Computed values

At the DFT-PBEsol level, a (110) film of TiTaWAl (about 12 Å thick, with Ag for the outermost Al) shows a DOS near E_F (about ±0.2 eV) of 0.727 states/eV per atom.
At the HISS level, the Fe4Pt (110) surface [I4/m, No. 87] (thickness t = 9.2 Å) shows a DOS near E_F (about ±0.2 eV) of 0.233 states/eV per atom, a spin polarization near E_F of 5.47 % and a maximum local spin moment of 3.366 μB.
According to DFT-PBEsol, Ti2N [P-31m] has a DOS near E_F (about ±0.2 eV) of 0.832 states/eV per atom, a modulus of rigidity (Hill average) of 105.7 GPa, a VRH-averaged elastic modulus E of 272.4 GPa, an elastic stiffness constant C11 of 379.5 GPa, an elastic stiffness constant C12 of 136.9 GPa and an elastic stiffness constant C13 of 132.1 GPa.
At the BLYP level, a (110) film of ZrPd2In (roughly 7 angstroms thick) shows a DOS near E_F (about ±0.2 eV) of 0.813 states/eV per atom.
According to DFT-PBEsol, the Ca3Ag2Zn (100) surface [Cmmm, No. 65] (thickness t = 10.2 Å) (remark: doubtful) has a DOS near E_F (about ±0.2 eV) of 0.820 states/eV per atom.
At the hybrid DFT (HSE06) level, a (11-20) film of Ir2CoAl (about 8 Å thick, with Cu for the outermost Al) shows a DOS near E_F (about ±0.2 eV) of 0.397 states/eV per atom, a spin polarization near E_F of 15.52 % and a maximum local spin moment of 2.227 μB.
According to DFT (r2SCAN), the BaSbAs (11-20) surface [P3m1, No. 156] (thickness t = 9.6 Å) has a DOS near E_F (about ±0.2 eV) of 0.453 states/eV per atom.
At the DFT-PBEsol level, the (001) surface of Pt6AuCu5 [Immm] (11.6 Å film) (remark: doubtful) shows a DOS near E_F (about ±0.2 eV) of 1.012 states/eV per atom.
At the DFT (r2SCAN) level, Zr4Co [Ibam] shows a DOS near E_F (about ±0.2 eV) of 1.173 states/eV per atom.
According to DFT (r2SCAN), the Ti5Ru3 (110) surface [P4/mmm, No. 123] (thickness t = 10.8 Å) has a DOS near E_F (about ±0.2 eV) of 0.678 states/eV per atom.
At the DFT-PBEsol level, the ScV2 (100) surface [I4/mmm, No. 139] (thickness t = 7.9 Å) shows a DOS near E_F (about ±0.2 eV) of 1.409 states/eV per atom.
At the DFT-PBEsol level, the Li2NiIn (110) surface [F-43m, No. 216] (thickness t = 4.3 Å) shows a DOS near E_F (about ±0.2 eV) of 0.461 states/eV per atom.
According to HISS+SOC, a (111) film of Cu2P (about 12 Å thick, with palladium in place of the outermost copper) has a DOS near E_F (about ±0.2 eV) of 0.386 states/eV per atom.
At the TASK level, the LaRhPdSbAs (100) surface [P4/nmm, No. 129] (thickness t = 8.9 Å) shows a DOS near E_F (about ±0.2 eV) of 0.477 states/eV per atom.
According to optB88-vdW, the (100) surface of HfMoN [P4/nmm] (9.5 Å film) has a DOS near E_F (about ±0.2 eV) of 0.623 states/eV per atom.
According to DFT-PBEsol, the TaNiSi (100) surface [Pnma, No. 62] (thickness t = 9.2 Å) has a DOS near E_F (about ±0.2 eV) of 0.869 states/eV per atom.
At the hybrid DFT (HSE06) level, a (110) film of Sr2MgAu (around 8 Å in thickness, indices relative to the ordered structure's axes, outermost Au exchanged for Ag) (remark: doubtful) shows a DOS near E_F (about ±0.2 eV) of 0.710 states/eV per atom.
At the r²SCAN+SOC level, Ta7Nb [I4/mmm, No. 139] shows a DOS near E_F (about ±0.2 eV) of 1.337 states/eV per atom.
According to HISS, Ca3Pd2Ag [P4/mmm, No. 123] has a DOS near E_F (about ±0.2 eV) of 0.308 states/eV per atom.
At the DFT-PBEsol level, the Fe2NiGa inverse Heusler alloy (110) surface (thickness t = 8.0 Å) shows a DOS near E_F (about ±0.2 eV) of 0.748 states/eV per atom, a spin polarization near E_F of -33.37 % and a maximum local spin moment of 2.760 μB.
According to DFT (LDA), USi [Pnma, No. 62] has a DOS near E_F (about ±0.2 eV) of 2.259 states/eV per atom, a spin polarization near E_F of 23.72 % and a maximum local spin moment of 0.875 μB.
At the r²SCAN-L level, a (110) film of Ni3InAl2 (about 8 Å thick (on the ordered crystal's own axes), with Ga for the outermost Al) shows a DOS near E_F (about ±0.2 eV) of 0.519 states/eV per atom.
At the DFT-PBEsol level, the CeScSb (100) surface [I4/mmm, No. 139] (thickness t = 8.8 Å) (remark: doubtful) shows a DOS near E_F (about ±0.2 eV) of 3.506 states/eV per atom, a spin polarization near E_F of 64.39 % and a maximum local spin moment of 1.296 μB.
According to DFT-PBEsol, the MgRuO4 (001) surface [P2/c, No. 13] (thickness t = 5.0 Å) has a DOS near E_F (about ±0.2 eV) of 0.621 states/eV per atom.
According to hybrid DFT (HSE06), the Zr2TiN (100) surface [Immm, No. 71] (thickness t = 6.6 Å) has a DOS near E_F (about ±0.2 eV) of 0.694 states/eV per atom.
According to r²SCAN+SOC, the LaRhGa (11-20) surface [P6_3/mmc, No. 194] (thickness t = 4.4 Å) (remark: doubtful) has a DOS near E_F (about ±0.2 eV) of 0.664 states/eV per atom.
At the DFT (r2SCAN) level, the Ba4AsP (101) surface [P4/mmm, No. 123] (thickness t = 17.6 Å) shows a DOS near E_F (about ±0.2 eV) of 0.593 states/eV per atom.
According to HSEsol, the (010) surface of Ti2Nb3N5 [C2/m] (8.6 Å film) has a DOS near E_F (about ±0.2 eV) of 0.279 states/eV per atom.
At the DFT (r2SCAN) level, a (100) film of Sr2Pd2Bi3 (about 11 Å thick (on the ordered crystal's own axes), with As for the outermost Bi) (remark: doubtful) shows a DOS near E_F (about ±0.2 eV) of 0.256 states/eV per atom.
According to vdW-DF3-opt1, HfTi2Se6 [P-31m, No. 162] has a DOS near E_F (about ±0.2 eV) of 0.257 states/eV per atom.
At the DFT-PBEsol level, the (101) surface of ScMn2Ga4 [I4/mmm] (7.9 Å film) shows a DOS near E_F (about ±0.2 eV) of 0.712 states/eV per atom, a spin polarization near E_F of -22.25 % and a maximum local spin moment of 2.874 μB.
According to mTASK, W2Mo [Cmcm, No. 63] has a DOS near E_F (about ±0.2 eV) of 0.402 states/eV per atom.